DFT results

Hf2TlC (P63/mmc), Sn substituting for Tl, 1 in 8; DFT (PBEsol); DOS near EF (about ±0.4 eV) 0.249 states/eV per atom